Computed values

According to DFT (r2SCAN), an In atom (bonded to 5 O; 2.84 Å from the defect) at interstitial H (charge +1; as a hydroxyl; nearest metals Zn at 2.5 Å, Zn at 2.5 Å, In at 2.6 Å, In at 2.8 Å and In at 3.1 Å) in amorphous InGaZnO<sub>4</sub> (remark: such values missed their lab check, which had only other elements; a learned potential made the glass; includes a lasting rearrangement of the glass) has a C_Q(¹¹⁵In) of 253 MHz and a quadrupolar asymmetry parameter η<sub>Q</sub> of 0.49.